DFT-r2SCAN predicts that orthorhombic MgPtSi (Pnma) has a ΔEf of -0.77 eV per atom.
DFT-r2SCAN predicts that tetragonal LiSrAuSnP (P4/nmm) has a ΔEf of -0.80 eV per atom.
r2SCAN+rVV10 predicts that tetragonal Ti2Nb2Hg (I4/mmm) has a ΔEf of -0.11 eV per atom.
DFT-r2SCAN gives tetragonal Zn2NCl (I-42d) a ΔEf of -0.63 eV per atom.
DFT-r2SCAN predicts that orthorhombic Bi2TiO5 (Cmc2_1) has a ΔEf of -2.07 eV per atom.
r2SCAN+rVV10 predicts that trigonal Li2ThCl6 (P312) has a ΔEf of -2.33 eV per atom.
DFT-r2SCAN predicts that hexagonal Ti2WC3 (P6_3/mmc) has a ΔEf of -0.74 eV per atom.
DFT-r2SCAN predicts that LuNiIrB (P3212) has a ΔEf of -0.72 eV per atom.